Computed values

* In2GaAlN4 (P3m1), P3m1 atomic arrangement with 40% mixed pairs: DFT (PBEsol) E − E(P3m1 order, 20% unlike pairs) -4.142 meV/atom
* NaSbSSe (R3m): DFT (PBE) (remark: without LO-TO splitting) highest-frequency Γ mode without LO–TO splitting 225 1/cm
* ZnGeN2 (zinc germanium dinitride) (R3m): PBEsol0 calculated electronic band gap 1.28 eV [observed: ZnGeN2 (Pna21): band gap = 3.4 eV (photoluminescence)]
* LiBiCl4 (C2/m): PBE+D3(BJ) me* 0.79 m0
* RbMg2AsSe (I-4m2), biaxial ε∥ = -1%, (001) plane: PBEsol+D3 minimum optical phonon frequency ω_min at the Γ point (imaginary modes negative) 49.15 1/cm
* HfZrGe2O8 (Amm2): DFT-LDA me* 0.26 m0
* SnZnO2 (P4mm), under 2 GPa pressure: DFT-LDA calculated electronic band gap 0.84 eV
* AgCrMn3O8 (C2/m): r2SCAN meta-GGA net magnetic moment μ 0.00 μB/atom
* ZrTi2VS8 (P2/m): SevenNet-0 (machine-learned potential) minimum optical phonon frequency ω_min at the Γ point (imaginary modes negative) 60.88 1/cm
* MnFe6Pt (P4/mmm): DFT (PBE) net magnetic moment μ 2.09 μB/atom
* Al6Te7 (P21/m): DFT-LDA (remark: doubtful: it includes the strain energy of another functional's geometry) formation energy per atom -0.29 eV/atom
* MgAl2 (Cmcm): PET-OMat-S (machine-learned potential) average volume per atom 18.3 Å^3/atom
* α-copper indium selenide: HSE06 hybrid DFT calculated minimum direct band gap 0.750 eV [observed: band gap = 1.04 eV (chalcopyrite, 300 K)]
* Sn2GeSi3N8 (Pm), biaxial ε∥ = +1.2%, (001) plane: SevenNet-l3i5 (machine-learned potential) total energy per atom referenced to zero strain 2.857 meV/atom, mean in-plane normal stress in the tension-positive convention 2.942 GPa
* SnSi2O6 (C2): PBE0@PBE calculated electronic band gap 5.83 eV
* Ga2SbP2As (Imm2): HSE03 calculated electronic band gap 0.00 eV
* alpha-hexaboron monoxide, ε = +1.6% along [1-100], all other strain components zero: PET-MAD-S 1.6+D3(BJ) (machine-learned potential) total energy per atom referenced to zero strain 3.197 meV/atom, uniaxial stress (tension positive) 8.609 GPa
* GeSnO3 (Pm-3m): DFT (PBE) density 5.997 g/cc, ⟨dNN⟩ 2.191 angstrom, a-axis length 4.047 angstrom, average Sn-site bond length (6 nearest neighbors) 2.023 angstrom
* ordered Sn0.5Ge0.5O2 (Cmmm), biaxial ε∥ = -2%, (001) plane: GLLB-SC calculated minimum direct band gap 2.672 eV
* ordered Sn0.125Si0.875 (P3m1): DFT (PBEsol) a-axis length 3.914 angstrom, lattice constant c 13.01 angstrom, density 3.035 g/cc, ⟨dNN⟩ 2.383 angstrom, minimum first-shell distance around Sn 2.503 angstrom, distance from Sn to its farthest first-shell neighbor 2.586 angstrom
* ordered InP0.25Sb0.75 (P-4m2), using the In4AsSb3 cell parameters: DFT (PBEsol) elastic stiffness c44 28.39 GPa, Poisson's ratio (Voigt–Reuss–Hill average) 0.274, polycrystalline longitudinal sound velocity 3.631 km/s, transverse sound velocity vt of the polycrystalline aggregate 2.026 km/s, elastic-constant Debye temperature TD 209.4 K
* LaAgO3 (Pm-3m): r2SCAN meta-GGA a-axis length 4.060 angstrom, density 7.314 g/cc, ⟨dNN⟩ 2.198 angstrom, minimum first-shell distance around Ag 2.030 angstrom, distance from Ag to its farthest first-shell neighbor 2.030 angstrom
* Cs2CuGaCl6 (P-3m1): DFT-LDA me* 0.74 m0
* CdGePAs (R3m): PET-OMAD-S (machine-learned potential) elastic stiffness c11 56.48 GPa, elastic stiffness c12 65.31 GPa, elastic stiffness c13 43.46 GPa, elastic stiffness c33 109.4 GPa, elastic stiffness c44 22.55 GPa